NaAlAsH (P6_3mc), under 9 GPa pressure by PBEsol+D3(BJ)-ATM → static εr 9.6
Ba3Sn2O7 (Cmmm) by HSE06 → theoretical smallest valence-to-conduction band gap at the same k-point 3.578 eV